We ran r2SCAN on a Ti dopant on a Hf site in Hf2Zr7 (space group P-62m) (1 in 6) and found that its substitution energy is 0.1 eV.
When an I dopant on a Se site (site 2 of 3) in Mg2CdSe3 (space group Cc) (1 in 18) is calculated with PBEsol, the substitution energy is 1.5 eV.
We ran vdW-DF-cx on a Sb dopant on a Sn site in ZrTi2SnS8 (space group P2/m) (1 in 4) (remark: doubtful: it includes the strain energy of another functional's geometry) and found that its substitution energy is 0.6 eV.
When a S dopant on a C site (next to 1 Cr and 5 Mo) in Mo5CrC6 (space group Imm2) (1 in 12) is calculated with r²SCAN-L (remark: doubtful: it includes the strain energy of another functional's geometry), the substitution energy is 0.2 eV.
When a Cd dopant on an Ag site (next to 9 Ag and 5 Sc) in Sc2Ag3 (space group I4/mmm) (1 in 15) is calculated with r2SCAN, the substitution energy is 0.1 eV.
We ran BEEF-vdW on a Ti dopant on an Ir site in pyrite IrO2 (1 in 16) (remark: doubtful: it includes the strain energy of another functional's geometry) and found that its substitution energy is -6.5 eV.
We ran r2SCAN on a Hf dopant on an Ir site in NbIr3 (space group Pm-3m) (1 in 24) (remark: doubtful) and found that its substitution energy is 0.6 eV.
We ran r2SCAN on a Br dopant on a Se site in Cd4SSe2Te (space group I-42m) (1 in 8) and found that its substitution energy is 0.8 eV.
We ran HSE06 on a Ge dopant on a Si site in Zr3SiN (space group Cmcm) (1 in 6) and found that its substitution energy is 0.0 eV.
We ran r²SCAN+rVV10 on P substituting for Cd in ilmenite CdSnO3 (space group R-3) (1 in 8) and found that its substitution energy is 2.3 eV.
When a Cu dopant on an Ag site (next to 10 Ag) in ScAg5 (space group P4/mmm) (1 in 20) is calculated with HSE06, the substitution energy is 0.3 eV.
We ran r²SCAN+SOC on Hg substituting for Ga in Sr5Au2Ga (space group Fmmm) (1 in 4) (remark: doubtful: it includes the strain energy of another functional's geometry) and found that its substitution energy is -0.5 eV.
We ran PBEsol on a Zn dopant on an Al site in In3GaAl2Sb6 (space group P2) (1 in 4) and found that its substitution energy is 0.4 eV.
When Ni substituting for Pd (site 1 of 3) in La2Pd4Ga3Al (space group C222) (1 in 12) is calculated with PBEsol, the substitution energy is 0.7 eV.
We ran PBEsol on V substituting for Cr (site 1 of 2) in Cr3C2 (space group Cmcm) (1 in 18) and found that its substitution energy is -0.5 eV.
We ran r²SCAN+SOC on Si substituting for In (site 3 of 3) in In3Ga3P2Sb4 (space group Cm) (1 in 9) (remark: doubtful: it includes the strain energy of another functional's geometry) and found that its substitution energy is 0.7 eV.
When a Cd dopant on a Cu site in Cu2O3 (space group Fdd2) (1 in 12) is calculated with vdW-DF2 (remark: doubtful: it includes the strain energy of another functional's geometry), the substitution energy is -0.3 eV.
When a Ni dopant on an Al site (5-fold site) in La2Ag2Al3 (space group C2/m) (1 in 12) is calculated with r²SCAN+rVV10, the substitution energy is 0.5 eV.
We ran PET-MAD-S 1.6 (machine-learned potential) on a Zn dopant on a Li site in NaLiPo (space group P4/nmm) (1 in 8) and found that its substitution energy is 1.7 eV.
When a Ti dopant on a Fe site (12-fold site) in Fe5Al8 (space group I-43m) (1 in 10) is calculated with SevenNet-0 (machine-learned potential), the substitution energy is -0.1 eV.
When a N dopant on an As site (site 7 of 8) in In2GaBAs4 (space group Pm) (1 in 16) is calculated with MACE-MPA-0 (machine-learned potential), the substitution energy is 0.8 eV.
We ran MACE-MPA-0 (machine-learned potential) on Cl substituting for S (site 5 of 5) in HgZn5S5Se (space group P3m1) (1 in 20) and found that its substitution energy is 0.0 eV.
We ran vdW-DF-C09 on F substituting for O (site 2 of 2) in TaV2MoO6 (space group P1) (1 in 18) (remark: doubtful: it includes the strain energy of another functional's geometry) and found that its substitution energy is 1.3 eV.
When a Na dopant on a Li site in LiPbBr3 (space group P2_1/m) (1 in 6) is calculated with HSE06 (remark: doubtful: it includes the strain energy of another functional's geometry), the substitution energy is 0.1 eV.